At the r²SCAN level, tetragonal LiCuTe (space group P4/nmm) shows a net magnetization of 0.00 Bohr magnetons per atom. At the r²SCAN level, Heusler Cu2TiIn shows a modulus of elasticity in shear of 53 GPa and an elastic modulus (E) of 141 GPa.